Calculated properties

Formula; Space group; Case; Theory; Result
niobium molybdenum sulfide NbMo3S8; Pmm2; substitutional P on the S site (site 3 of 4), doped with 3.12% phosphorus; r²SCAN+D3(BJ); "unit cell dimension a 3.221 Å; length of lattice vector b 12.11 Å; unit cell dimension c 5.580 Å; ⟨dNN⟩ (dopant site, 3-fold coordination) 2.418 Å; per-atom volume change ΔV/V0 -0.227 %"
orthorhombic magnesium silicon nitride; -; substitutional B on the Si site, doped with 25% boron; PBE; "unit cell dimension a 5.241 Å; length of lattice vector b 6.433 Å; unit cell dimension c 4.947 Å; ⟨dNN⟩ (dopant site, 4-fold coordination) 1.606 Å; per-atom volume change ΔV/V0 -4.023 %"